- PtNi$_{2}$Cu$_{3}$ (11$\bar{2}$0) [P3m1, no. 156], 5.2 Å film: HISS (remark: doubtful: it includes the strain energy of another functional's geometry) E$_{surf}$ 1.45 J m⁻²
- La$_{2}$AgF$_{8}$ (010) [C2/m, no. 12], 16.9 Å film: SevenNet-l3i5 (machine-learned potential) E$_{surf}$ 0.36 J m⁻²
- Mo2AsS2 [P21/m], (010) surface, 9.5 Å film: r2SCAN+SOC (remark: doubtful: it includes the strain energy of another functional's geometry) E$_{surf}$ 1.21 J m⁻²
- Pd3NiSb8 [R-3], (0001) surface, 3.7 Å film: SevenNet-0 (machine-learned potential) E$_{surf}$ 0.37 J m⁻²
- Cu$_{2}$ZnCl$_{4}$ (101) [I$\bar{4}$2m, no. 121], 4.7 Å film: SOGGA (remark: doubtful: it includes the strain energy of another functional's geometry) E$_{surf}$ 0.10 J m⁻²
- MgAgF$_{4}$ (001) [P2$_{1}$/c, no. 14], 8.1 Å film: r2SCAN+SOC (remark: doubtful: it includes the strain energy of another functional's geometry) E$_{surf}$ 0.61 J m⁻²
- Nb$_{4}$Ru (001) [C2/m, no. 12], 8.5 Å film: HSE06 (remark: doubtful: it includes the strain energy of another functional's geometry) E$_{surf}$ 2.65 J m⁻²
- FePt$_{5}$ (110) [P4/mmm, no. 123], 7.7 Å film: HSE06 (remark: doubtful: it includes the strain energy of another functional's geometry) E$_{surf}$ 2.01 J m⁻²
- Ir$_{2}$ZnAl (110) [Fm$\bar{3}$m, no. 225], 8.5 Å film: HSE06 (remark: doubtful: it includes the strain energy of another functional's geometry) E$_{surf}$ 2.39 J m⁻²
- PbCO$_{2}$Cl (110) [C2/m, no. 12], 8.3 Å film: LDA (remark: doubtful: it includes the strain energy of another functional's geometry) E$_{surf}$ 0.26 J m⁻²
- Ni$_{3}$Te$_{2}$Se$_{4}$ (110) [C2/m, no. 12], 14.4 Å film: r2SCAN+rVV10 (remark: doubtful: it includes the strain energy of another functional's geometry) E$_{surf}$ 0.96 J m⁻²
- CoNiCu$_{2}$ (11$\bar{2}$0) [P3m1, no. 156], 6.2 Å film: MACE-MPA-0 (machine-learned potential) E$_{surf}$ 1.99 J m⁻²
- RuCo$_{3}$ (11$\bar{2}$0) [P$\bar{6}$m2, no. 187], 7.7 Å film: optPBE-vdW (remark: doubtful: it includes the strain energy of another functional's geometry) E$_{surf}$ 2.66 J m⁻²
- Hf$_{10}$Ga$_{6}$C (10$\bar{1}$1) [P$\bar{3}$1m, no. 162], 8.7 Å film: r2SCAN+SOC (remark: doubtful: it includes the strain energy of another functional's geometry) E$_{surf}$ 2.08 J m⁻²
- AuCu$_{2}$Zn (110) [Pmmm, no. 47], 13.1 Å film: r²SCAN E$_{surf}$ 1.14 J m⁻²
- kotulskite (PdTe) [P63/mmc], (10-10) surface, 10.8 Å film: GGA-PBEsol E$_{surf}$ 0.59 J m⁻²
- Hf$_{2}$N$_{2}$Se (100) [Immm, no. 71], 12.4 Å film: r2SCAN+D3(BJ) (remark: doubtful: it includes the strain energy of another functional's geometry) E$_{surf}$ 1.98 J m⁻²
- Fe$_{2}$PtPdNi$_{2}$ (101) [P4/mmm, no. 123], 5.1 Å film: HSE12s (remark: doubtful: it includes the strain energy of another functional's geometry) E$_{surf}$ 1.59 J m⁻²
- NbW3Mo [Fmm2], (010) surface, 9.0 Å film: r²SCAN E$_{surf}$ 3.20 J m⁻²
- PoGa2Se4 [I4/m], (100) surface, 3.8 Å film: PET-MAD-S 1.6 (machine-learned potential) E$_{surf}$ 0.38 J m⁻²
- Ca$_{4}$Zn$_{2}$Al (10$\bar{1}$1) [R$\bar{3}$m, no. 166], 8.7 Å film: PET-MAD-S 1.6 (machine-learned potential) E$_{surf}$ 0.58 J m⁻²
- Mg$_{4}$Pd$_{3}$Au (11$\bar{2}$0) [R$\bar{3}$m, no. 166], 11.2 Å film: GGA-PBEsol E$_{surf}$ 1.16 J m⁻²
- Mg$_{2}$Cd$_{2}$S$_{3}$Te (11$\bar{2}$0) [P3m1, no. 156], 10.5 Å film: HSE06 E$_{surf}$ 0.30 J m⁻²
- CsVS$_{3}$ (110) [P$\bar{1}$, no. 2], 9.9 Å film: GGA-PBEsol E$_{surf}$ 0.22 J m⁻²